At the DFT-HSE06 level, Fr2MoOI5 in I4mm (-4.5% uniaxial strain along [110], other dimensions held) (remark: not the ground state; without LO-TO splitting) shows a highest optical phonon frequency at Γ of 1024 cm⁻¹.
According to DFT-HSE06, In2CdSiN4 in I-42m (at p = 15 GPa) has a lattice constant a of 4.808 angstrom, a length of lattice vector c of 8.654 angstrom, a density ρ of 7.075 g/cm3, an average nearest-neighbor distance of 1.875 angstrom, a shortest N–neighbor distance in the first coordination shell of 1.721 angstrom and a distance from N to its farthest first-shell neighbor of 1.721 angstrom.
According to DFT-PBEsol, Al2InNP2 in I-4m2 (-4.5% [001] uniaxial strain) has an E(ε) − E(0) of 6.521 meV atom⁻¹ and a tension-positive uniaxial stress of -2.515 GPa.
At the PET-MAD-S 1.6 (machine-learned potential) level, the sodium silver aluminum fluoride NaAg2AlF6 in Fm-3m shows a lowest optical phonon frequency at Γ (imaginary shown as negative) of -132.7 cm⁻¹.
According to DFT-r2SCAN, Ba2SrAs2 in P-3m1 (+0.75% biaxial strain in the (0001) plane) has a computed E_g (direct) of 0.983 eV.
According to PET-OMat-S (machine-learned potential), Na6S2Se in I4/mmm has a lowest optical phonon frequency at Γ (imaginary shown as negative) of 74.26 cm⁻¹, a lattice thermal conductivity (κ_xx + κ_yy + κ_zz)/3 at room temperature of 2.689 W/(m·K), a basal-plane (⊥ c) lattice thermal conductivity at room temperature of 3.039 W/(m·K), a c-axis κ_lat at room temperature of 1.990 W/(m·K) and an average lattice thermal conductivity of the isotopically pure crystal at room temperature of 2.701 W/(m·K).
At the DFT (LDA) level, Al2BP3 in I-4m2 shows a V/N of 16.9 Å³ per atom.
According to DFT-r2SCAN, the lithium cadmium gallium sulfide LiCd2GaS4 in I-42m (-3% isotropic strain within the (001) plane) has a V/N of 22.2 Å³ per atom.